Calculated properties

crystal & symmetry & system & functional & result \\
\hline
PdNi2 & P-3m1 & +1.5% biaxial strain in the (0001) plane & rMS-RPBEl & total magnetic moment per atom 0.6 μB per atom \\
PbMg2SeTe2 & Cm & on the lattice of PbCd2SeTe2 & HSE & computed direct gap E$_{g}$,dir 2.646 eV \\